Simulation summary

At the r²SCAN+rVV10 level, tetrakis(dimethylamido)hafnium adsorbed on a full inhibitor layer of (dimethylamino)trimethylsilane (bound by SiMe3(NMe2) → SiC5H14N* + ½ H2; 1.9 per nm²) on uncovered cubic TaN(100) in a distorted form (1.54 nm² periodic slab model) (remark: its electronic state is in doubt; the ideal slab's distortion is peculiar to this cell) shows a shortest H–Ta distance between the molecule and the surface (H in the molecule, Ta in the surface) of 2.71 Å and a Bader net charge of the adsorbate of -0.03 e.